Calculated properties

## Sr₂H₂ClBr (P4mm)
DFT-PBEsol results
CBM effective mass: 0.52 m_0

## InScO₃ (P3m1)
DFT (r2SCAN) results
CBM effective mass: 0.37 m_0

## MgCdZnSe₃ (P3m1)
DFT (r2SCAN) results
CBM effective mass: 0.14 m_0

## AlBN2 (R3m), +0.5% uniaxial strain along [0001]
SCAN results
CBM effective mass: 0.42 m_0

## Cd4S3Se (P3m1), -0.5% biaxial strain in the (0001) plane
GLLB-SC results
CBM effective mass: 0.15 m_0

## ordered Ga₀.₄Al₀.₆As (R3m)
DFT-PBE results
CBM effective mass: 0.06 m_0

## ordered Ga₀.₇₅Al₀.₂₅P₀.₈₇₅As₀.₁₂₅ (P3m1), +2.25% biaxial strain parallel to (0001)
WC results
CBM effective mass: 0.17 m_0

## SiCO₄ (Cmmm)
WC results
CBM effective mass: 0.48 m_0